compound & space group & system & functional & surface formation energy [J/m^2] & expt. \\
\hline
MnV₅Nb₂SiB₄ (110) & I4cm, no. 108 & no spin & DFT-r2SCAN & 3.4 & - \\
Lu3MgZrN5 & Cm & (201) surface & DFT-r2SCAN & 1.3 & - \\
Zr3N & Pnma & (010) surface & DFT-r2SCAN & 1.8 & - \\
monoclinic ZrO2 & P21/c & (111) surface & DFT-r2SCAN & 1.4 & ZrO2 (monoclinic, P21/c): mean surface energy = 1.9 J/m² (surface enthalpy, derived from experimental data) \\
CuNiSc₂ (210) & P2₁/m, no. 11 & no spin & DFT-r2SCAN & 1.4 & - \\
ScZn2 & P63/mmc & (11-21) surface & DFT-r2SCAN & 1.5 & - \\
Cs2HgSnTe4 & I-42m & (201) surface & r2SCAN+rVV10 & 0.3 & - \\
TaFe7C & Cmmm & (130) surface & DFT-r2SCAN & 2.3 & - \\